Calculated properties

formula & case & functional & remark & initial-state O 1s core-level binding energy shift relative to the O average in the defect-free film [eV] & initial-state O 1s core-level shift (CLS) from the same atom's binding energy in the pristine structure [eV] \\
\hline
amorphous InGaZnO4 & O atom (bonded to 1 Ga and 3 Zn; 2.89 Å from the defect) at an O vacancy holding two H (charge +2; as one H on metal and a hydroxyl; the missing O was bonded to 3 In and 1 Ga; nearest metals In at 2.1 Å, In at 2.2 Å, Ga at 2.3 Å, In at 2.4 Å and Ga at 3.4 Å) & DFT-r2SCAN & not checked against measurements; a learned potential made the glass; without the cell's charged background, about 0.2 eV higher per unit of positive charge; with the core hole its sign may differ & 0.27 & -0.19 \\